## triclinic BaP8 (space group P-1), barium vacancy (V(Ba)), optimal growth conditions for forming the defect
r2SCAN with HSE06 band edges results
remark: further charges may be stable
formation energy in the -1 charge state with the Fermi level at the valence band maximum: 2.98 eV
formation energy in the -2 charge state with the Fermi level at the valence band maximum: 3.29 eV

## monoclinic Ca2HfZrO6 (space group P2_1/c), calcium vacancy (V(Ca))
r2SCAN with HSE06 band edges results
zero-phonon energy for electron capture at a centre of charge -1: 4.56 eV
Franck–Condon shift for electron capture at charge -1: 1.27 eV
average phonon energy for electron capture in charge state -1: 52 meV
S (Huang–Rhys, lower bound) for e⁻ capture at q = -1: 24.7
classical energy barrier to non-radiative electron capture by the defect in charge state -1: 2.12 eV
free-to-bound emission peak (radiative electron capture, initial q = -1): 3.29 eV

## SrAlF5 (space group P21/c), interstitial H
r2SCAN with HSE06 band edges results
charge-state transition level (1+/1-) referenced to the VBM: 6.47 eV
charge-state transition level (1+/1-) under the CBM: 3.35 eV

## LT-TiPtGe, phosphorus-for-germanium substitution (P(Ge))
r2SCAN with HSE06 band edges results
remark: further charges may be stable
charge-state transition level (1+/0) referenced to the VBM: 1.61 eV
charge-state transition level (1+/0) under the CBM: 0.02 eV

## orthorhombic Rb2CuBr2Cl2 (space group Cmce), (100) face, top layer Br, then Rb, from the bulk band edges
r2SCAN+rVV10 results
valence band maximum below the vacuum level: 5.3 eV

## orthorhombic BaSrMnSe3 (space group Pnma), (001) face, top layer Sr, then Se, from the bulk band edges
r2SCAN+rVV10 results
valence band maximum below the vacuum level: 4.5 eV

## monoclinic SrCa2SnTe4 (space group P2/m), (001) face, top layer a half-occupied layer of SrSn, then 2 Te, from the bulk band edges
DFT-HSE06 results
valence band maximum below the vacuum level: 3.4 eV

## tetragonal NiCu2Zn5 (space group I4/mmm), (101) face, top layer a half-occupied layer of Zn, then Zn and Cu
DFT-r2SCAN results
E_vac − E_F: 4.3 eV